tetragonal EuNaInHg in P4/nmm was studied in r²SCAN (remark: doubtful), where its electronic density of states near the Fermi level (within about 0.2 eV) equals 0.805 states/eV per atom and its spin polarization near the Fermi level equals 31.15 %.